Simulation summary

formula & symmetry & theory & remark & mixing energy relative to Zr$_{3}$Ni$_{4}$Ge$_{2}$Si$_{2}$ and Hf$_{3}$Ni$_{4}$Ge$_{2}$Si$_{2}$ in the Immm structure [meV atom⁻¹] \\
\hline
Ge$_{2}$Hf$_{2}$Ni$_{4}$Si$_{2}$Zr & Imm2, no. 44 & AM05 & doubtful: it includes the strain energy of another functional's geometry & 6.753 \\